First-principles data

monoclinic As2Se3 (P21/c), Er on As's site, on the 4e site with 3 Se neighbours at a mean 2.42 Å / r2SCAN+rVV10 with HSE06 band edges (remark: a lower state may be missing; 4f levels left out) / (0/2+) defect level above the top of the valence band 0.31 eV / (0/2+) defect level below the bottom of the conduction band 1.69 eV
α-quartz SiO$_{2}$ (P3$_{2}$21), defect pair of an oxygen vacancy defect and zirconium replacing silicon, spin state with total moment 0 μB for defect charge 0 and 1 μB for defect charge -1 / HISS (remark: this method missed its lab check) / (-/0) defect level above the top of the valence band 7.49 eV / (-/0) defect level below the bottom of the conduction band 1.48 eV
MgAl2O4 spinel (Fd-3m), Pb on Al's site / HSE06 (remark: spin-orbit coupling matters here, and is left out; the host's gap may be too narrow; this method missed its lab check) / (-/+) defect level above the top of the valence band 4.03 eV / (-/+) defect level below the bottom of the conduction band 3.15 eV
HfZrO4 (Pc), La on Zr's site next to Sc on Hf's site, an ordered alloy, in its lowest form at each charge / r2SCAN (remark: the pair may not be bound; its two charges lie on unlike sites or axes; not checked against measurements) / (2-/0) defect level above the top of the valence band 0.47 eV / shift per unit pressure of the (0/-2) defect level measured from the valence band edge, E$_{T}$ − E$_{V}$ 5 meV/GPa / pressure coefficient of the (0/-2) transition level relative to the conduction band, as depth below the CBM 8 meV/GPa
monoclinic HfO$_{2}$, defect pair of an oxygen vacancy defect and aluminum replacing hafnium, at the O site with 3 Hf neighbors (average distance 2.08 Å), spin moment 0 μB in the +1 charge state and 1 μB in the 0 charge state / HISS (remark: this method missed its lab check) / (0/+) defect level above the top of the valence band 4.91 eV / (0/+) defect level below the bottom of the conduction band 1.67 eV
Si, defect pair of bismuth at a substitutional site and gold at a substitutional site, overall spin moment 3 μB when the defect charge is +1, 2 μB when it is 0, metastable arrangement when it is 0 / DD-r2SCAN (remark: the spin is unsure) / (0/+) defect level above the top of the valence band 0.24 eV / (0/+) defect level below the bottom of the conduction band 0.91 eV
theta-Al2O3 (C2/m), Hf on Al's site next to Si on Al's site, in its lowest form at each charge / DD-r2SCAN (remark: not checked against measurements) / (2-/-) defect level above the top of the valence band 7.70 eV / shift per unit pressure of the (-1/-2) defect level measured from the valence band edge, E$_{T}$ − E$_{V}$ 10 meV/GPa / pressure coefficient of the (-1/-2) transition level relative to the conduction band, as depth below the CBM 36 meV/GPa
rutile SnO$_{2}$ (P4$_{2}$/mnm), silicon replacing tin, spin state with total moment 1 μB for defect charge +1 and 0 μB for defect charge 0 / HISS (remark: this method missed its lab check) / (0/+) defect level above the top of the valence band 1.18 eV / (0/+) defect level below the bottom of the conduction band 2.87 eV
vacancy of B beside O on N's site in free-standing monolayer h-BN / r2SCAN+rVV10+SOC (remark: such values missed their lab check) / (-/0) defect level above the top of the valence band 2.35 eV / vacuum-referenced (0/-1) charge transition level -3.69 eV
ZnSe, interstitial platinum / HSE06 (remark: a lower state may be missing; spin-orbit coupling matters here, and is left out; less sure for a partly filled d or f shell; a charge may not be stable; the host's gap may be too narrow; this method missed its lab check) / (+/2+) defect level above the top of the valence band 0.40 eV / (+/2+) defect level below the bottom of the conduction band 2.02 eV / (0/+) defect level above the top of the valence band 0.56 eV / (0/+) defect level below the bottom of the conduction band 1.86 eV
AlN, defect pair of zirconium replacing aluminum and boron replacing aluminum, minimum-energy configuration at every charge state / HSE06 (remark: its two charges lie on unlike sites or axes; not checked against measurements) / (-/0) defect level above the top of the valence band 5.02 eV / shift per unit pressure of the (0/-1) defect level measured from the valence band edge, E$_{T}$ − E$_{V}$ 36 meV/GPa / pressure coefficient of the (0/-1) transition level relative to the conduction band, as depth below the CBM 8 meV/GPa
interstitial O in non-crystalline Ga-Zn oxide of metal ratio Ga:Zn = 1:2, where the defect of charge 0 is a peroxide species, first O coordinated to Ga at 1.89 Å and Zn at 1.98 Å, second to Zn at 1.96 and 1.98 Å / HSE06 (relaxed in HSE06) (remark: a learned potential made the glass; not checked against measurements, and a related check on crystals missed; one site in one model; includes a lasting rearrangement of the glass) / (2-/0) defect level above the top of the valence band 1.42 eV